Calculated properties

With r2SCAN+U, we obtain for KMnCl3·2H2O (P-1, #2) a site-projected magnetic moment of Mn of 4.27 μ_B.